{"formula": "P63/mmc MoSe2(0001) on P-3m1 Ba5Ta4O15(0001)", "xc": "r2SCAN+rVV10 with HSE06 band edges", "valence offset (film less substrate) [eV]": 0.76, "conduction offset (film less substrate) [eV]": -2.18}